Q: What does rev-vdW-DF2 give for MoO2Cl2 adsorbed on Mo(110) with a precoverage of 10.7 CO nm⁻² (surface cell area 1.12 nm²) (remark: it may split as it lands)?
A: The shortest bond from adsorbate Mo to surface Mo is 2.75 Å, the smallest bond length between Cl of the adsorbate and Mo of the surface is 2.56 Å, the smallest bond length between O of the adsorbate and Mo of the surface is 2.00 Å, the maximum Mo-Cl bond length within the adsorbate is 2.49 Å and the maximum Mo-O bond length within the adsorbate is 2.37 Å.